DFT results

[PET-MAD-S 1.6 (machine-learned potential)] Ag₂CdSe₄Si (I4̄2m, no. 121): single-crystal elastic constant C44 = 18.39 GPa, Poisson's ratio (Voigt–Reuss–Hill average) = 0.371, longitudinal sound velocity vl (polycrystalline) = 3.624 km s⁻¹, shear sound speed (polycrystalline) = 1.640 km s⁻¹, ΘD (elastic) = 186.5 K
[MS2] Ge2SnTe4 (C2/m): calculated energy gap = 0.00 eV